Simulation summary

formula & space group & system & theory & remark & result \\
\hline
GaAl2N3 (gallium aluminum nitride) & P63mc, #186 & +1% biaxial strain in the (0001) plane & PET-OMat-S (machine-learned potential) & - & strain energy 2.930 meV per atom; direction-averaged in-plane stress σ_ip (positive for tension) 4.188 GPa \\
Pt3S2Se3Te & Cm, #8 & -3% uniaxial strain along [010] & r2SCAN+D3(BJ) & - & strain energy 7.349 meV per atom; uniaxial stress (+ tensile, − compressive) -3.664 GPa \\
K2CaCdSb2 & P-4m2 & +2.4% uniaxial strain along [100], other dimensions held & r2SCAN+rVV10+SOC & - & strain energy 3.005 meV per atom; uniaxial stress (+ tensile, − compressive) 1.151 GPa \\
intermetallic BaCaZnBi2 & Cmc21, #36 & +1% biaxial strain in the (001) plane & PBEsol & - & strain energy 1.632 meV per atom; direction-averaged in-plane stress σ_ip (positive for tension) 0.826 GPa \\
AsGa3P2 & P3m1, #156 & -3% biaxial strain in the (0001) plane & PBEsol+D3(BJ) & - & strain energy 23.73 meV per atom; direction-averaged in-plane stress σ_ip (positive for tension) -6.305 GPa \\
K2SrSnTe4 (potassium strontium tin telluride) & I-42m, #121 & -0.75% uniaxial strain along [100] & r²SCAN & - & strain energy 0.186 meV per atom; uniaxial stress (+ tensile, − compressive) -0.218 GPa \\
Cu3S3SeV & R3m, #160 & +0.75% uniaxial strain along [11-20] & vdW-DF3-opt2 & - & strain energy 0.077 meV per atom; uniaxial stress (+ tensile, − compressive) 0.456 GPa \\
Al2BGaP4 & R3m, #160 & -1.2% biaxial strain in the (0001) plane & r²SCAN & - & strain energy 3.519 meV per atom; direction-averaged in-plane stress σ_ip (positive for tension) -2.615 GPa \\
Ba2Br2CN2 & C2/m, #12 & -0.5% biaxial strain in the (001) plane & r2SCAN+D4 & - & strain energy 0.183 meV per atom; direction-averaged in-plane stress σ_ip (positive for tension) -0.222 GPa \\
intermetallic MnPt5 & Cmmm, #65 & +2% biaxial strain in the (010) plane, other dimensions held & r²SCAN & doubtful: two programs disagree under PBEsol & strain energy 18.77 meV per atom \\
Sn2CN4 & Aea2 & +1.2% uniaxial strain along [001] & BLYP & - & strain energy 0.687 meV per atom; uniaxial stress (+ tensile, − compressive) 0.896 GPa \\
Mg2OS & Cmmm, #65 & +3.6% shear strain between [010] and [100] & PET-OMAD-S+D3(BJ) (machine-learned potential) & - & strain energy 0.185 meV per atom; shear stress 0.309 GPa \\
Mg2ZnAs2 & P3m1 & -2.25% biaxial strain in the (0001) plane & LDA & - & strain energy 9.750 meV per atom; direction-averaged in-plane stress σ_ip (positive for tension) -3.730 GPa \\
ZnWO4 & P2/c & +2.4% uniaxial strain along [001], other dimensions held & LDA & - & strain energy 5.703 meV per atom; uniaxial stress (+ tensile, − compressive) 7.027 GPa \\
intermetallic HfIrCu & Cmcm, #63 & -1.5% biaxial strain in the (010) plane & PET-MAD-S 1.6 (machine-learned potential) & - & strain energy 6.584 meV per atom; direction-averaged in-plane stress σ_ip (positive for tension) -4.308 GPa \\
PtS & P42/mmc & -2.4% biaxial strain in the (110) plane & PBEsol & - & strain energy 9.620 meV per atom; direction-averaged in-plane stress σ_ip (positive for tension) -3.416 GPa \\
α-lithium oxide & - & +1.5% uniaxial strain along [001] & r2SCAN+D4 & - & strain energy 1.192 meV per atom; uniaxial stress (+ tensile, − compressive) 3.216 GPa \\
AgCuSSiTe3Zn & P1, #1 & +1.6% biaxial strain in the (001) plane & MACE-MPA-0 (machine-learned potential) & - & strain energy 1.933 meV per atom; direction-averaged in-plane stress σ_ip (positive for tension) 0.711 GPa \\
rutile tin dioxide & - & +1.2% uniaxial strain along [001] & r²SCAN & - & strain energy 1.675 meV per atom; uniaxial stress (+ tensile, − compressive) 3.816 GPa \\
Ag2GeHgSe2Te2 & Fmm2, #42 & +3% uniaxial strain along [100] & r²SCAN & - & strain energy 2.218 meV per atom; uniaxial stress (+ tensile, − compressive) 0.759 GPa \\
AgAlS2 (silver aluminum sulfide) & P3m1, #156 & +1% biaxial strain in the (10-10) plane & r²SCAN & - & strain energy 1.935 meV per atom; direction-averaged in-plane stress σ_ip (positive for tension) 1.693 GPa \\
intermetallic HfNi5 & Cmmm, #65 & +3% biaxial strain in the (100) plane, other dimensions held & PBEsol & - & strain energy 27.75 meV per atom; direction-averaged in-plane stress σ_ip (positive for tension) 11.54 GPa \\
C3Cd2N6Zn & C2/m, #12 & +2% biaxial strain in the (010) plane & optPBE-vdW & - & strain energy 6.084 meV per atom; direction-averaged in-plane stress σ_ip (positive for tension) 3.856 GPa \\
Al5As4In2P3 & R3m, #160 & -4.5% uniaxial strain along [0001], other dimensions held & r2SCAN+D4 & - & strain energy 23.27 meV per atom; uniaxial stress (+ tensile, − compressive) -7.301 GPa \\